Relaxed structures from a DFT study of Ga on Hf's site near the interface of amorphous HfO2 on amorphous In3GaZn2O8

They can include metastable forms and reference structures, such as a clean host or a free molecule. Learned potentials proposed many of the starting structures, and made any amorphous part.

A periodic cell (Ga11Hf39In30O160Zn20, charge -1), relaxed in r2SCAN:
260
Lattice="11 0 0 0 11 0 0 0 26.6804" pbc="T T T"
O 7.937 1.436 0.101
O 4.329 5.74 0.343
In 1.717 9.24 0.275
O 4.81 0.209 0.649
Ga 0.862 4.117 0.727
O 3.506 8.3 0.722
O 10.495 5.41 0.924
In 9.723 1.913 1.023
Zn 4.929 2.059 1.14
O 0.386 7.797 1.121
O 7.273 9.775 1.252
O 7.045 5.255 1.374
Zn 6.873 7.295 1.386
O 8.811 7.39 1.615
In 9.483 9.456 1.726
Zn 7.156 0.624 1.814
In 1.911 0.946 1.93
O 0.607 2.637 1.911
In 4.959 9.568 1.936
O 0.658 10.251 1.878
O 1.932 5.096 1.974
In 3.647 6.57 2.105
In 8.888 5.269 2.358
Ga 0.71 6.483 2.408
O 9.157 0.424 2.458
O 3.495 2.218 2.485
O 6.343 2.349 2.549
Zn 5.923 4.2 2.479
O 5.405 7.633 2.747
O 9.148 3.214 2.833
O 3.115 10.416 2.929
Zn 2.993 3.874 3.312
O 2.091 7.376 3.293
O 4.578 5.082 3.474
O 5.807 10.776 3.505
O 10.491 5.951 3.677
In 1.495 9.288 3.674
Zn 4.237 0.863 3.823
O 10.217 9.115 3.846
Zn 7.685 2.37 3.952
In 10.98 3.402 4.02
O 7.86 5.644 4.234
O 0.638 1.306 4.277
In 9.907 0.138 4.479
In 9.206 7.414 4.642
In 5.749 6.622 4.672
O 1.828 4.002 4.806
O 7.258 8.13 4.897
O 8.004 0.715 4.991
In 6.619 10 5.275
O 3.458 1.357 5.475
O 7.034 3.11 5.685
O 9.783 3.704 5.674
O 3.81 6.943 5.672
O 1.81 9.34 5.743
Ga 8.07 4.663 5.851
In 1.504 1.133 6.223
In 2.59 5.302 6.235
O 4.717 9.736 6.303
O 6.291 5.532 6.363
O 10.616 0.037 6.513
O 9.883 7.924 6.542
Ga 3.321 8.508 6.501
Ga 4.233 0.435 6.88
Zn 5.479 3.611 6.855
In 7.604 1.444 6.979
Zn 0.282 9.178 6.965
O 7.404 10.367 7.204
O 5.534 1.593 7.414
O 3.809 4.255 7.501
O 8.771 5.313 7.477
O 0.996 5.542 7.495
In 10.559 3.987 7.679
O 2.716 0.305 7.895
O 0.831 2.252 7.92
Ga 9.127 7.053 7.934
O 9.06 2.332 8.102
Zn 6.358 6.062 8.177
O 2.819 8.107 8.24
In 10.296 0.581 8.558
O 6.315 4.085 8.809
O 7.522 7.561 8.756
O 0.476 9.761 8.854
Zn 1.458 6.739 8.979
In 6.999 9.672 9.086
Zn 2.119 1.932 9.343
O 10.392 7.026 9.287
Zn 5.389 1.307 9.413
In 2.624 9.795 9.509
In 4.297 4.465 9.553
O 4.945 10.377 9.602
O 7.258 1.207 9.709
O 9.03 10.025 9.729
In 7.999 3.361 9.759
O 10.037 4.239 9.809
O 5.26 6.434 9.83
O 3.966 2.445 9.885
O 2.638 5.65 10.237
Ga 10.493 8.798 10.25
O 10.414 1.192 10.522
O 2.301 0.448 10.735
O 1.328 8.02 10.698
Ga 9.792 5.905 10.783
In 7.002 7.062 11.001
In 3.753 7.19 11.122
In 8.507 0.556 11.247
O 1.639 2.955 11.189
O 7.995 5.254 11.174
O 6.629 9.091 11.167
O 9.154 7.657 11.34
In 10.593 3.022 11.597
O 3.532 9.151 11.614
Ga 5.136 10.126 11.571
Zn 0.753 0.378 11.844
O 8.482 2.685 11.774
In 3.55 1.915 11.928
O 4.048 4.07 12.094
In 2.02 4.783 12.106
O 10.8 9.683 12.076
O 5.423 0.886 12.238
O 10.861 5.236 12.183
O 5.395 6.755 12.549
In 1.346 8.344 12.783
Zn 8.046 4.208 12.911
O 8.063 10.689 13.044
In 9.132 8.79 13.111
O 10.818 1.495 13.16
O 2.587 6.585 13.18
Ga 4.977 5.094 13.27
O 2.609 0.987 13.569
O 5.212 9.849 13.687
O 6.39 4.083 13.801
O 10.715 7.498 13.879
O 1.226 3.917 13.959
Zn 5.873 8.039 13.991
O 7.726 7.689 14.077
Hf 6.362 0.417 14.228
Zn 3.382 10.364 14.342
O 9.198 4.58 14.418
Hf 10.973 5.58 14.385
Zn 9.789 0.701 14.689
Hf 1.188 2.022 14.697
O 2.249 8.763 14.669
O 4.311 5.288 15.007
O 5.196 1.919 15.102
O 8.085 0.426 15.401
Hf 3.136 6.988 15.354
O 0.491 10.927 15.39
Zn 8.291 6.697 15.573
O 10.437 2.414 15.664
O 4.901 7.966 15.676
Hf 5.815 3.887 15.78
O 1.488 5.9 15.829
O 2.465 2.363 16.237
O 5.866 10.762 16.192
O 10.004 5.94 16.263
O 3.125 10.712 16.296
O 7.481 2.794 16.377
Hf 9.26 3.845 16.444
O 6.947 5.443 16.384
Hf 1.376 9.724 16.688
Hf 4.35 1.194 16.87
O 7.653 7.933 17.047
Hf 5.822 8.924 17.206
Hf 7.8 0.906 17.328
O 2.5 7.818 17.273
O 4.659 3.392 17.354
O 10.809 8.278 17.386
O 0.153 4.103 17.597
Hf 0.659 6.404 17.663
O 9.489 10.675 17.666
Hf 2.041 3.308 17.924
O 9.258 2.083 18.219
O 8.631 4.642 18.223
O 5.967 1.27 18.342
Hf 9.052 8.796 18.346
Hf 7.085 6.016 18.352
O 5.321 7.384 18.435
O 4.506 9.893 18.524
O 7.234 10.013 18.515
O 1.304 10.657 18.483
O 3.38 1.87 18.695
O 2.2 5.179 18.717
O 0.917 2.126 19.126
Hf 10.503 0.557 19.226
O 5.974 4.817 19.337
Hf 10.055 3.672 19.445
Hf 3.631 8.143 19.412
Hf 5.263 2.997 19.473
O 10.697 5.868 19.509
O 8.357 7.178 19.488
O 1.525 7.717 19.763
O 10.027 9.468 20.006
Hf 5.908 10.684 20.036
Hf 2.507 0.687 20.128
O 6.839 2.462 20.561
O 4.534 1.018 20.746
O 9.828 1.926 20.664
Hf 1.546 5.764 20.652
O 3.655 6.542 20.652
O 8.722 4.486 20.754
O 2.737 9.723 20.764
O 5.089 9.015 20.913
O 0.63 0.18 21.015
O 0.495 3.975 21.046
O 4.282 3.668 21.144
Hf 9.308 6.337 21.155
Hf 0.723 9.073 21.212
O 7.369 10.634 21.338
O 2.311 1.885 21.773
O 0.129 6.968 21.884
Hf 0.267 2.123 22.119
Hf 7.547 3.441 22.077
O 8.03 7.603 22.074
Hf 4.419 5.463 22.227
O 6.433 5.156 22.404
O 2.28 5.641 22.544
Hf 3.941 9.143 22.626
Hf 8.252 9.525 22.639
Hf 4.188 2.108 22.676
O 1.992 8.572 22.845
O 10.264 9.362 22.805
O 8.9 5.407 23.082
O 4.355 0.014 23.166
O 9.131 2.607 23.166
O 6.256 2.241 23.309
O 4.801 7.359 23.273
O 4.049 4.011 23.618
O 0.626 0.663 23.733
O 0.576 3.258 23.816
Hf 7.269 6.571 23.81
Hf 1.35 6.875 23.825
O 8.699 0.004 24.116
O 7.302 8.644 24.212
Hf 9.812 4.173 24.475
O 3.28 1.792 24.59
Hf 10.494 10.269 24.705
Hf 7.563 1.581 24.792
O 10.924 5.931 24.901
O 3.779 9.202 24.878
O 5.724 5.745 24.97
O 2.784 6.274 25.056
O 6.284 0 25.21
O 8.013 3.587 25.181
Hf 4.209 0.104 25.341
Hf 1.215 1.88 25.271
O 0.569 8.507 25.253
O 8.37 6.328 25.517
Hf 3.89 4.314 25.589
Hf 4.47 7.356 25.581
Ga 7.247 9.495 25.988
O 10.791 0.616 26.191
O 10.638 3.182 26.173
Zn 6.82 4.634 26.244
O 9.222 9.147 26.171
O 5.328 3.161 26.332
O 2.224 3.474 26.325
Hf 10.018 7.129 26.345
O 2.321 0.27 26.439
O 6.075 8.109 26.502

A periodic cell (Ga11Hf39In30O160Zn20, charge +1), relaxed in r2SCAN:
260
Lattice="11 0 0 0 11 0 0 0 26.6804" pbc="T T T"
O 7.893 1.437 0.136
O 4.339 5.762 0.344
In 1.699 9.262 0.275
O 4.838 0.226 0.64
Ga 0.857 4.131 0.731
O 3.477 8.306 0.722
O 10.492 5.432 0.925
In 9.714 1.916 1.033
Zn 4.91 2.085 1.123
O 0.337 7.843 1.145
O 7.296 9.821 1.233
O 7.037 5.268 1.392
Zn 6.859 7.295 1.4
O 8.783 7.411 1.633
In 9.527 9.457 1.727
Zn 7.122 0.619 1.841
O 0.598 2.662 1.927
In 4.915 9.554 1.908
O 0.672 10.277 1.899
In 1.899 0.975 1.965
O 1.927 5.114 1.976
In 3.64 6.571 2.107
In 8.886 5.283 2.364
Ga 0.701 6.505 2.408
O 9.141 0.422 2.461
O 3.502 2.235 2.484
Zn 5.925 4.196 2.483
O 6.339 2.334 2.565
O 9.137 3.224 2.838
O 5.395 7.647 2.75
O 3.133 10.434 2.93
Zn 2.992 3.886 3.319
O 2.088 7.392 3.288
O 5.835 10.781 3.445
O 4.586 5.082 3.479
O 10.486 5.961 3.678
In 1.504 9.303 3.685
Zn 4.264 0.877 3.808
O 10.222 9.13 3.852
Zn 7.692 2.388 3.967
In 10.988 3.416 4.017
O 7.856 5.65 4.249
O 0.651 1.312 4.266
In 9.91 0.151 4.486
In 9.209 7.431 4.644
In 5.75 6.627 4.671
O 1.832 4.018 4.814
O 7.254 8.13 4.91
O 7.998 0.73 4.995
In 6.626 10.01 5.259
O 3.482 1.382 5.456
O 7.053 3.121 5.711
O 9.797 3.708 5.677
O 3.821 6.962 5.667
O 1.822 9.37 5.745
Ga 8.1 4.671 5.854
In 1.521 1.144 6.213
In 2.61 5.32 6.232
O 4.721 9.768 6.263
O 6.275 5.516 6.376
O 10.623 0.061 6.513
O 9.896 7.94 6.539
Ga 3.333 8.53 6.495
Ga 4.249 0.462 6.867
Zn 5.505 3.629 6.859
In 7.624 1.441 7.007
Zn 0.291 9.199 6.966
O 7.384 10.375 7.199
O 5.542 1.633 7.411
O 3.838 4.269 7.5
O 8.783 5.333 7.47
O 1.027 5.549 7.51
In 10.576 3.998 7.687
O 2.735 0.326 7.884
O 0.852 2.269 7.914
Ga 9.14 7.074 7.932
O 9.084 2.349 8.109
Zn 6.372 6.079 8.189
O 2.829 8.122 8.231
In 10.331 0.604 8.567
O 6.326 4.103 8.807
O 7.534 7.573 8.753
O 0.495 9.779 8.854
Zn 1.467 6.758 8.993
In 7.012 9.682 9.089
Zn 2.136 1.946 9.338
O 10.406 7.042 9.28
Zn 5.4 1.319 9.419
In 2.646 9.81 9.501
In 4.314 4.48 9.572
O 4.957 10.391 9.595
O 7.272 1.22 9.686
O 9.045 10.049 9.722
In 8.011 3.387 9.758
O 10.05 4.262 9.805
O 5.275 6.447 9.838
O 3.978 2.46 9.883
O 2.646 5.663 10.24
Ga 10.506 8.822 10.248
O 10.439 1.204 10.539
O 2.309 0.464 10.721
O 1.329 8.022 10.693
Ga 9.807 5.928 10.785
In 7.014 7.081 11.018
In 3.768 7.199 11.134
In 8.514 0.575 11.241
O 1.649 2.96 11.198
O 8.012 5.276 11.177
O 6.643 9.113 11.169
O 9.172 7.684 11.334
In 10.599 3.048 11.595
O 3.533 9.165 11.597
Ga 5.141 10.138 11.571
O 8.489 2.702 11.761
Zn 0.785 0.41 11.864
In 3.566 1.933 11.929
O 4.06 4.087 12.088
In 2.029 4.792 12.115
O 10.832 9.706 12.079
O 5.432 0.9 12.229
O 10.871 5.249 12.182
O 5.406 6.77 12.554
In 1.351 8.345 12.786
Zn 8.047 4.219 12.909
O 8.092 10.717 13.05
In 9.149 8.808 13.112
O 10.798 1.509 13.163
O 2.6 6.597 13.178
Ga 4.988 5.107 13.273
O 2.579 0.975 13.537
O 5.211 9.864 13.678
O 6.395 4.086 13.801
O 10.717 7.502 13.877
O 1.219 3.914 13.96
Zn 5.88 8.057 13.995
O 7.734 7.704 14.065
Hf 6.36 0.43 14.233
Zn 3.379 10.366 14.34
O 9.204 4.576 14.416
Hf 10.973 5.584 14.389
Zn 9.763 0.699 14.666
Hf 1.19 2.013 14.701
O 2.243 8.77 14.674
O 4.318 5.298 15.008
O 5.186 1.927 15.094
O 8.077 0.413 15.413
Hf 3.139 6.997 15.358
O 0.481 10.949 15.387
O 10.405 2.415 15.645
Zn 8.291 6.721 15.569
O 4.901 7.979 15.673
Hf 5.811 3.892 15.778
O 1.486 5.911 15.831
O 2.454 2.371 16.232
O 5.853 10.769 16.189
O 9.993 5.948 16.267
O 3.112 10.726 16.287
O 7.473 2.79 16.381
Hf 9.235 3.865 16.449
O 6.974 5.431 16.382
Hf 1.366 9.734 16.685
Hf 4.346 1.199 16.867
O 7.646 7.937 17.049
Hf 5.817 8.934 17.207
Hf 7.795 0.908 17.335
O 2.501 7.829 17.281
O 4.652 3.397 17.352
O 10.807 8.287 17.383
O 0.143 4.094 17.582
Hf 0.657 6.417 17.663
O 9.489 10.682 17.674
Hf 2.033 3.313 17.923
O 9.258 2.088 18.225
O 8.629 4.645 18.239
O 5.957 1.272 18.341
Hf 7.074 6.031 18.349
Hf 9.048 8.803 18.346
O 5.316 7.383 18.431
O 4.498 9.897 18.525
O 7.229 10.019 18.514
O 1.3 10.664 18.483
O 3.371 1.872 18.69
O 2.188 5.182 18.715
O 0.907 2.134 19.133
Hf 10.497 0.558 19.237
O 5.987 4.809 19.339
Hf 10.066 3.671 19.448
Hf 3.618 8.145 19.398
Hf 5.248 2.994 19.464
O 10.693 5.862 19.506
O 8.354 7.178 19.489
O 1.51 7.717 19.758
O 10.021 9.472 20.009
Hf 5.905 10.689 20.038
Hf 2.506 0.679 20.116
O 6.824 2.447 20.556
O 3.643 6.545 20.645
O 4.525 1.022 20.744
O 9.826 1.932 20.688
Hf 1.542 5.768 20.652
O 8.728 4.481 20.761
O 2.733 9.716 20.76
O 5.09 9.021 20.915
O 0.633 0.18 21.018
O 4.278 3.672 21.144
O 0.5 3.977 21.051
Hf 9.305 6.336 21.149
Hf 0.717 9.073 21.21
O 7.371 10.644 21.338
O 2.31 1.887 21.767
O 0.121 6.969 21.887
Hf 0.292 2.123 22.111
Hf 7.532 3.446 22.055
O 8.036 7.605 22.079
Hf 4.409 5.471 22.218
O 6.424 5.16 22.403
O 2.277 5.645 22.549
Hf 3.936 9.149 22.616
Hf 8.241 9.531 22.637
Hf 4.179 2.119 22.671
O 1.984 8.578 22.847
O 10.253 9.37 22.809
O 8.885 5.39 23.094
O 4.361 0.023 23.168
O 9.042 2.6 23.23
O 6.245 2.263 23.329
O 4.783 7.363 23.273
O 4.048 4.024 23.623
O 0.62 0.668 23.743
O 0.539 3.254 23.82
Hf 7.266 6.574 23.796
Hf 1.345 6.881 23.821
O 8.677 10.994 24.136
O 7.266 8.646 24.209
Hf 9.799 4.177 24.493
O 3.261 1.798 24.581
Hf 10.487 10.27 24.699
Hf 7.56 1.611 24.769
O 10.918 5.933 24.903
O 3.771 9.216 24.879
O 5.732 5.777 24.98
O 2.784 6.293 25.067
O 6.28 0.018 25.218
Hf 4.197 0.116 25.323
Hf 1.207 1.883 25.282
O 8.042 3.565 25.31
O 0.559 8.51 25.261
O 8.36 6.337 25.518
Hf 3.87 4.338 25.587
Hf 4.467 7.374 25.575
Ga 7.255 9.508 25.958
O 10.789 0.609 26.208
O 10.64 3.178 26.192
O 9.21 9.147 26.167
O 5.316 3.19 26.333
O 2.216 3.486 26.325
Zn 6.8 4.666 26.255
Hf 10.01 7.133 26.337
O 2.334 0.289 26.464
O 6.045 8.178 26.557

A periodic cell (Ga11Hf39In30O160Zn20, net moment 1 μB), relaxed in r2SCAN:
260
Lattice="11 0 0 0 11 0 0 0 26.6804" pbc="T T T"
O 7.869 1.482 0.152
O 4.35 5.755 0.34
In 1.699 9.248 0.26
O 4.8 0.208 0.631
Ga 0.873 4.121 0.74
O 3.463 8.284 0.707
O 10.504 5.421 0.925
In 9.748 1.906 1.053
Zn 4.977 2.054 1.13
O 0.331 7.835 1.125
O 7.42 9.93 1.135
O 7.035 5.247 1.409
Zn 6.845 7.257 1.394
O 8.774 7.412 1.588
In 9.549 9.458 1.704
In 1.944 0.959 1.937
O 0.636 2.644 1.929
In 4.893 9.549 1.885
O 0.682 10.273 1.876
Zn 7.154 0.605 1.991
O 1.937 5.112 1.973
In 3.646 6.56 2.107
In 8.896 5.289 2.362
Ga 0.707 6.504 2.398
O 9.178 0.433 2.476
O 3.532 2.229 2.474
Zn 5.94 4.193 2.546
O 6.357 2.34 2.597
O 5.393 7.653 2.74
O 9.166 3.227 2.817
O 3.135 10.425 2.934
Zn 3.008 3.867 3.322
O 2.09 7.401 3.266
O 5.852 10.751 3.426
O 4.58 5.093 3.488
O 10.491 5.98 3.669
In 1.503 9.307 3.684
Zn 4.282 0.866 3.81
O 10.229 9.126 3.837
Zn 7.741 2.432 3.991
In 0.001 3.401 4.029
O 7.86 5.649 4.233
O 0.655 1.303 4.28
In 9.916 0.141 4.501
In 9.216 7.429 4.649
In 5.75 6.644 4.679
O 1.841 4.018 4.806
O 7.267 8.147 4.858
O 8 0.73 4.982
In 6.634 10.01 5.266
O 3.487 1.36 5.452
O 7.046 3.13 5.703
O 9.785 3.711 5.661
O 3.811 6.963 5.658
O 1.818 9.36 5.745
Ga 8.074 4.689 5.864
In 1.528 1.13 6.223
In 2.603 5.316 6.242
O 4.729 9.753 6.261
O 6.303 5.56 6.368
O 10.627 0.045 6.517
O 9.885 7.946 6.544
Ga 3.333 8.525 6.498
Ga 4.253 0.448 6.871
Zn 5.49 3.626 6.871
In 7.612 1.45 6.995
Zn 0.296 9.186 6.977
O 7.409 10.373 7.195
O 5.544 1.607 7.414
O 3.822 4.276 7.508
O 8.795 5.328 7.476
O 1.002 5.557 7.49
In 10.574 3.996 7.676
O 2.736 0.31 7.881
O 0.85 2.262 7.911
Ga 9.138 7.068 7.94
O 9.078 2.347 8.097
Zn 6.356 6.084 8.184
O 2.832 8.121 8.233
In 10.314 0.596 8.561
O 6.327 4.102 8.807
O 7.533 7.574 8.756
O 0.493 9.776 8.857
Zn 1.47 6.75 8.981
In 7.014 9.683 9.086
Zn 2.128 1.951 9.345
O 10.406 7.042 9.287
Zn 5.399 1.316 9.417
In 2.639 9.808 9.51
In 4.309 4.477 9.565
O 4.957 10.384 9.596
O 7.272 1.215 9.691
O 9.044 10.039 9.724
In 8.013 3.38 9.755
O 10.05 4.255 9.806
O 5.269 6.449 9.835
O 3.977 2.456 9.884
O 2.647 5.662 10.24
Ga 10.507 8.812 10.253
O 10.426 1.206 10.522
O 2.311 0.463 10.729
O 1.344 8.033 10.7
Ga 9.805 5.92 10.783
In 7.013 7.077 11.005
In 3.76 7.205 11.124
In 8.515 0.571 11.24
O 1.65 2.967 11.191
O 8.007 5.269 11.17
O 6.643 9.106 11.168
O 9.166 7.671 11.34
In 10.602 3.037 11.593
O 3.541 9.166 11.615
Ga 5.147 10.137 11.567
Zn 0.764 0.392 11.842
O 8.49 2.698 11.765
In 3.559 1.925 11.929
O 4.058 4.082 12.091
In 2.03 4.795 12.109
O 10.812 9.697 12.076
O 5.434 0.895 12.233
O 10.871 5.25 12.184
O 5.402 6.768 12.55
In 1.354 8.356 12.787
Zn 8.055 4.22 12.903
O 8.075 10.708 13.041
In 9.14 8.806 13.109
O 10.822 1.51 13.157
O 2.593 6.597 13.191
Ga 4.989 5.104 13.267
O 2.612 0.996 13.569
O 5.217 9.858 13.686
O 6.402 4.093 13.798
O 10.722 7.513 13.883
O 1.231 3.931 13.963
Zn 5.88 8.051 13.99
O 7.734 7.707 14.079
Hf 6.371 0.421 14.222
Zn 3.386 10.371 14.339
O 9.203 4.599 14.415
Hf 10.981 5.595 14.383
Zn 9.787 0.714 14.678
Hf 1.188 2.034 14.691
O 2.25 8.771 14.683
O 4.323 5.293 15.006
O 5.205 1.926 15.095
O 8.092 0.42 15.404
Hf 3.147 6.99 15.353
O 0.492 10.94 15.387
Zn 8.297 6.706 15.567
O 10.434 2.422 15.667
O 4.909 7.972 15.677
Hf 5.825 3.89 15.772
O 1.496 5.912 15.837
O 2.47 2.374 16.231
O 5.869 10.764 16.191
O 10.009 5.95 16.267
O 3.126 10.719 16.297
O 7.49 2.793 16.379
Hf 9.259 3.86 16.433
O 6.965 5.439 16.385
Hf 1.375 9.733 16.671
Hf 4.354 1.202 16.854
O 7.655 7.932 17.052
Hf 5.828 8.928 17.205
Hf 7.802 0.905 17.326
O 2.521 7.82 17.295
O 4.672 3.399 17.353
O 10.818 8.282 17.383
O 0.148 4.1 17.596
Hf 0.662 6.41 17.662
O 9.497 10.673 17.666
Hf 2.031 3.306 17.918
O 8.637 4.635 18.226
O 5.959 1.268 18.331
O 9.25 2.066 18.256
Hf 9.057 8.796 18.338
Hf 7.088 6.011 18.353
O 5.324 7.378 18.432
O 4.508 9.889 18.532
O 7.24 10.017 18.519
O 1.304 10.659 18.482
O 3.375 1.873 18.684
O 2.199 5.173 18.718
O 0.904 2.125 19.131
Hf 10.496 0.549 19.237
Hf 10.064 3.66 19.437
O 5.996 4.804 19.36
Hf 3.619 8.134 19.375
Hf 5.252 2.99 19.453
O 10.696 5.857 19.512
O 8.366 7.171 19.491
O 1.506 7.708 19.754
O 10.025 9.468 20.007
Hf 5.916 10.69 20.036
Hf 2.512 0.661 20.094
O 6.823 2.414 20.545
Hf 1.545 5.761 20.645
O 3.643 6.547 20.643
O 4.524 1.014 20.736
O 9.834 1.925 20.711
O 8.727 4.474 20.748
O 2.742 9.701 20.748
O 5.108 9.023 20.921
O 0.646 0.169 21.013
O 0.505 3.973 21.046
O 4.283 3.664 21.141
Hf 9.316 6.323 21.141
Hf 0.724 9.063 21.201
O 7.378 10.635 21.349
O 2.315 1.886 21.745
O 0.124 6.96 21.892
Hf 7.524 3.443 22.023
Hf 0.319 2.121 22.095
O 8.044 7.581 22.082
Hf 4.405 5.466 22.208
O 6.42 5.15 22.402
O 2.279 5.63 22.544
Hf 3.945 9.141 22.607
Hf 8.238 9.507 22.637
Hf 4.17 2.112 22.663
O 1.992 8.566 22.836
O 10.251 9.358 22.797
O 8.878 5.349 23.093
O 4.353 0.02 23.155
O 6.229 2.27 23.316
O 8.958 2.601 23.273
O 4.785 7.347 23.27
O 4.051 4.023 23.622
O 0.62 0.663 23.733
O 0.488 3.244 23.817
Hf 7.271 6.546 23.79
Hf 1.352 6.872 23.818
O 8.674 10.971 24.129
O 7.256 8.611 24.212
Hf 9.774 4.166 24.527
O 3.249 1.793 24.567
Hf 7.54 1.593 24.709
Hf 10.492 10.248 24.684
O 10.924 5.913 24.894
O 3.789 9.211 24.872
O 5.752 5.774 24.991
O 2.796 6.293 25.064
O 6.283 0.02 25.188
O 0.583 8.496 25.239
Hf 4.198 0.117 25.322
Hf 1.195 1.867 25.281
O 8.066 3.467 25.458
O 8.377 6.242 25.508
Hf 3.87 4.33 25.587
Hf 4.48 7.371 25.575
Ga 7.257 9.509 25.935
O 9.228 9.095 26.1
O 10.749 0.599 26.192
O 10.654 3.164 26.208
O 5.31 3.169 26.32
O 2.214 3.481 26.307
Zn 6.781 4.642 26.279
Hf 10.008 7.117 26.327
O 2.304 0.281 26.427
O 6.028 8.22 26.602
